First-principles data

r²SCAN shifted to the HSE06 gap run on LiBaAlF₆ (P2₁/c, no. 14) finished: refractive index at 589 nm (along b) = 1.45, refractive index at 589 nm (at 31° from a) = 1.45, refractive index at 589 nm (at 31° from c) = 1.46
r²SCAN shifted to the HSE06 gap run on Gd₃AlS₆ (Cmc2₁, no. 36) finished: refractive index at 589 nm (along a) = 2.55, refractive index at 589 nm (along b) = 2.48, refractive index at 589 nm (along c) = 2.53
r²SCAN shifted to the HSE06 gap run on K₃NpF₆ (P2₁/c, no. 14) finished: refractive index at 589 nm (along b) = 1.45, refractive index at 589 nm (at 15° from c) = 1.45, refractive index at 589 nm (at 48° from a) = 1.48
r²SCAN shifted to the HSE06 gap run on monoclinic Sm₂Mo₃O₁₂ finished: refractive index at 589 nm (along b) = 2.10, refractive index at 589 nm (at 22° from c) = 2.16, refractive index at 589 nm (at 41° from a) = 2.19
r²SCAN+rVV10 shifted to the HSE06 gap run on SrCd₅Cl₁₂ (C2/m, no. 12) finished: refractive index at 589 nm (perpendicular to the ab plane) = 1.82, refractive index at 589 nm (along b) = 1.86, refractive index at 589 nm (along a) = 1.86
r²SCAN+rVV10 shifted to the HSE06 gap run on MgZnSe₂ (I4̄2d, no. 122) finished: refractive index at 589 nm (across c) = 2.38, refractive index at 589 nm (along c) = 2.39
r²SCAN shifted to the HSE06 gap run on NaNdSiS₄ (P2₁/m, no. 11) finished: refractive index at 589 nm (nearly perpendicular to the ab plane) = 2.27, refractive index at 589 nm (along b) = 2.29, refractive index at 589 nm (at 9° from a) = 2.34
r²SCAN+rVV10 shifted to the HSE06 gap run on SnO (Pmn2₁, no. 31) finished: refractive index at 589 nm (along a) = 3.02, refractive index at 589 nm (along b) = 2.58, refractive index at 589 nm (along c) = 2.58 [observed: SnO (P4/nmm): refractive index = 2.78 (at 589 nm)]
r²SCAN shifted to the HSE06 gap run on AgAl₂OCl₅ (Pbca, no. 61) finished: refractive index at 589 nm (along a) = 1.65, refractive index at 589 nm (along b) = 1.67, refractive index at 589 nm (along c) = 1.66
r²SCAN+U shifted to the HSE06 gap run on Sr2Mn3O8 (C2/m) finished: refractive index at 589 nm (nearly perpendicular to the bc plane) = 2.14, refractive index at 589 nm (at 3° from c) = 2.34, refractive index at 589 nm (along b) = 2.35
r²SCAN shifted to the HSE06 gap run on Ca2ZnMoO6 (R3) finished: refractive index at 589 nm (across c) = 2.32, refractive index at 589 nm (along c) = 2.28
r²SCAN+rVV10 shifted to the HSE06 gap run on ramanite-(Cs) (CsB₅O₆(OH)₄·2H₂O) finished: refractive index at 589 nm (along a) = 1.47, refractive index at 589 nm (along b) = 1.50, refractive index at 589 nm (perpendicular to the ab plane) = 1.53
r²SCAN+rVV10 shifted to the HSE06 gap run on RhIrCl₆ (C2, no. 5) finished: refractive index at 589 nm (perpendicular to the ab plane) = 2.22, refractive index at 589 nm (along b) = 2.49, refractive index at 589 nm (along a) = 2.49
r²SCAN+rVV10 shifted to the HSE06 gap run on SrZnAsCl (R3̄m, no. 166) finished: refractive index at 589 nm (across c) = 3.18, refractive index at 589 nm (along c) = 2.59
r²SCAN shifted to the HSE06 gap run on Rb₂NaPdF₆ (I4/mmm, no. 139) finished: refractive index at 589 nm (across c) = 1.59, refractive index at 589 nm (along c) = 1.57
r²SCAN shifted to the HSE06 gap run on TlBiPa₂O₈ (I4̄, no. 82) finished: refractive index at 589 nm (across c) = 2.50, refractive index at 589 nm (along c) = 2.45